DFT results

HfTiSi2O8 in I-4m2
functional: SevenNet-l3i5 (machine-learned potential)
heat of formation: -3.0 eV/atom

rhombohedral MgSnAs2 in R3m, rhombohedral, (11-20) face, film thickness 8.6 Å
functional: PBE
ionization potential (IP): 5.1 eV

SnSiO4 in I41/amd
functional: HSE06@PBE
calculated band-gap energy: 3.7 eV

hexagonal WN in P63mc, hexagonal, Sb substituting for W, substitution level 1/18
functional: PBEsol
lattice parameter a: 2.905 Å
c-axis length: 6.434 Å
average distance from the dopant site to its 4 nearest neighbors: 2.446 Å
volumetric strain based on volume per atom: 1.826 %

TiSiC2 in P63mc, neutral Si-on-C antisite (next to 3 Si and 1 Ti), 32-atom cell
functional: PBEsol
calculated largest spacing between adjacent energy levels near the Fermi level: 0.265 eV
calculated occupied-unoccupied gap: 0.265 eV

tetragonal MnFe in P4/mmm, tetragonal, (101) face, film thickness 11.9 Å
functional: PBEsol
remark: doubtful
work function Φ: 5.2 eV

monoclinic InGa5PAs5 in Cm, monoclinic, neutral antisite P on the Ga sublattice (site 2 of 5), 36-site supercell
functional: mBJ
maximum spin magnetic moment on a single atom: 0.000 μB

monoclinic TiSnSe4 in P21/m, monoclinic, two-dimensional crystal, 1-layer slab
functional: LDA
ionization potential (IP): 5.7 eV

cubic C in Fd-3m, cubic
functional: HSE06@PBE
calculated band-gap energy: 5.2 eV
measured: band gap 5.48 eV (diamond, 0 K)

orthorhombic ZrTiSi2 in Pmn21, orthorhombic, (100) face, film thickness 5.6 Å
functional: PBEsol
remark: doubtful: it includes the strain energy of another functional's geometry
γ_surf: 2.1 J m-2

Li3Al2GaO6 in C2/m, (010) surface, 12.8 Å film
functional: vdW-DF-C09
ionization potential (IP): 6.1 eV

AlB2-type NbB2 in P6/mmm, (11-20) surface, 6.2 Å film
functional: WC
remark: doubtful: it includes the strain energy of another functional's geometry
γ_surf: 3.0 J m-2

rhombohedral ZnCdSe2 in R3m, rhombohedral
functional: PET-OMat-S (machine-learned potential)
volume: 27 Å^3/atom

orthorhombic FeNiB2 in Pmn21, orthorhombic, (100) face, film thickness 7.7 Å
functional: PBE
remark: doubtful
γ_surf: 3.0 J m-2

hexagonal CoCu in P-6m2, hexagonal, (11-20) face, film thickness 4.9 Å
functional: PBE
remark: doubtful: it includes the strain energy of another functional's geometry
γ_surf: 2.5 J m-2

wurtzite CdS in P63mc, hexagonal, (10-10) face, film thickness 14.5 Å
functional: Stillinger-Weber (force field)
γ_surf: 0.8 J m-2

trigonal Al2InGa3N6 in P31m, trigonal
functional: PET-MAD-S 1.6 (machine-learned potential)
Debye temperature derived from elastic moduli: 642.7 K

hexagonal In2GaAlO6 in P-6m2, hexagonal, neutral O monovacancy (next to 1 Ga and 3 In), 30-atom simulation cell, with respect to the elemental phases
functional: PBE
formation energy: 4.2 eV

cubic VAg3 in Pm-3m, cubic
functional: PBE
lattice parameter a: 4.131 Å
theoretical density: 8.825 g/cc
mean NN distance: 2.921 Å
separation of the closest pair of atoms: 2.921 Å

KCl, (001) face, film thickness 12.5 Å
functional: PBE
conduction band minimum below the vacuum level: 1.2 eV
measured: KCl (Fm-3m): electron affinity 0.4 eV

ThNi2P2 in P4/nmm, (100) surface, 8.1 Å film
functional: r2SCAN
D(E) averaged from about 0.2 eV below to about 0.2 eV above E_F: 0.444 states/eV per atom

SnSeTe, As substituting for Se in a sheet, 25% As
functional: r2SCAN
D(E) averaged from about 0.4 eV below to about 0.4 eV above E_F: 0.327 states/eV per atom

hexagonal TaNb5As6 in P-6m2, hexagonal, neutral Nb monovacancy (site 2 of 3), 36-site supercell
functional: r2SCAN
average outward displacement of the defect's nearest neighbors: -0.019 Å
largest atomic shift in the host crystal: 0.052 Å

SnGeSi in Ima2, (100) surface, 6.2 Å film, hydrogen-capped
functional: PBEsol
ionization potential (IP): 4.6 eV

rhombohedral MgCdZn2S4 in R3m, rhombohedral
functional: PET-OMAD-S (machine-learned potential)
remark: without LO-TO splitting
highest optical phonon frequency at Γ: 382 cm⁻¹

orthorhombic TiSiO4 in Cmmm, orthorhombic, (010) face, film thickness 15.7 Å
functional: PBEsol
γ_surf: 1.2 J m-2

tetragonal SrGa4 in I4/mmm, tetragonal, Cd substituting for Ga (4-fold site), 2.78% Cd-doped
functional: PBEsol
D(E) averaged from about 0.4 eV below to about 0.4 eV above E_F: 0.267 states/eV per atom

Ge4H, sheet, with Cl for the outermost H
functional: HSE06
calculated smallest valence-to-conduction band gap at the same k-point: 0.859 eV

trigonal Pt2SSe3 in P3m1, trigonal, neutral Se monovacancy (site 1 of 3), 24-atom simulation cell, with respect to the elemental phases
functional: PBE+D3(BJ)
formation energy: 2.1 eV

monoclinic HfZrTi2S8 in Pm, monoclinic, Bi substituting for Ti (site 1 of 2), substitution level 1/4
functional: PET-OMat-S (machine-learned potential)
remark: doubtful: it relaxed to a cell whose proportions differ from the given one's by over 8%
energy of substitution: 3.4 eV

α-AgF2 in Pbca, sheet, 1 layer
functional: rev-vdW-DF2
work function Φ: 7.4 eV

TiSe2, Zr substituting for Ti in a sheet, substitution level 1/12
functional: r2SCAN
D(E) averaged from about 0.4 eV below to about 0.4 eV above E_F: 0.191 states/eV per atom